{"formula": "Ge₄Se₃S", "sg": "P1̄", "case": "Mo interstitial, chemically ordered alloy", "xc": "r2SCAN+rVV10", "remark": "this charge state isn't settled", "distance between Mo and its nearest neighbor S in the +2 charge state [Å]": 2.39, "distance between Mo and its nearest neighbor Ge in the 0 charge state [Å]": 2.38}